Calculated properties

[r²SCAN] Ag2Cu3 (C2/m), on the lattice of Pd2Cu3: ρ(300 K) = 1.8 μΩ·cm
[LDA] ZnK2MgH6 (Fm-3m, No. 225): max. Γ phonon freq. (computed cell) = 1400 cm-1